First-principles data

When a Ga atom (bonded to 4 O; 3.81 Å from the defect) at interstitial H (charge -1; as H on metal; nearest metals Zn at 1.7 Å, In at 2.1 Å, Zn at 2.9 Å, In at 2.9 Å and Ga at 3.3 Å) in amorphous InGaZnO4 of low density (4.75 g/cm³) is calculated with HSE06 on r2SCAN geometries (remark: such values missed their lab check; a learned potential made the glass; usually not the lowest form at this charge), the C_Q(⁷¹Ga) is -21.7 MHz.
We ran r2SCAN with semicore states on a Ga atom (bonded to 4 O at 1.81 to 1.93 Å) (the higher in coupling of 2 such) in amorphous Ga2O3 (defect-free, quenched sample 2) (remark: such values missed their lab check; a learned potential made the glass) and found that its C_Q(⁷¹Ga) is 24.4 MHz.
We ran r2SCAN with semicore states on a Ga atom (bonded to 4 O at 1.84 to 1.87 Å) in amorphous ternary oxide containing gallium and zinc in a mole ratio of 2 to 1 (pristine, quenched model 1) (remark: such values missed their lab check; a learned potential made the glass) and found that its C_Q(⁷¹Ga) is 21.6 MHz.
When a Ga atom (bonded to 4 O at 1.84 to 1.89 Å) (the lower in coupling of 2 such) in a-InGaZnO (In:Ga:Zn = 1:4:1) (pristine, quenched model 2) is calculated with r2SCAN with semicore states (remark: such values missed their lab check; a learned potential made the glass), the C_Q(⁷¹Ga) is -19.5 MHz.
We ran LAK on r2SCAN geometries on a Ga atom (bonded to 4 O; 2.50 Å from the defect) at interstitial H (charge -1; as a hydroxyl; nearest metals Ga at 2.4 Å, Ga at 2.5 Å, Ga at 2.5 Å, Ga at 2.7 Å and In at 3.3 Å) in a-InGaZnO (In:Ga:Zn = 1:3:2) (remark: such values missed their lab check; a learned potential made the glass; it may ionize in a larger cell; metals trap two of the electrons, and in HSE06 such forms are almost never as stable as charge +1) and found that its C_Q(⁷¹Ga) is 15.2 MHz.
When a Ga atom (bonded to 4 O; to 5 O without the defect; 2.32 Å from the defect) at an O vacancy (charge +2; the missing O was bonded to 1 In and 3 Ga; nearest metals In at 2.0 Å, Ga at 2.3 Å, Ga at 2.5 Å, Ga at 2.6 Å and Ga at 2.9 Å) in amorphous ternary oxide containing indium and gallium in a mole ratio of 1 to 1 is calculated with DFT (r2SCAN) (remark: such values missed their lab check; a learned potential made the glass), the C_Q(⁷¹Ga) is -11.4 MHz and the η (EFG) is 0.60.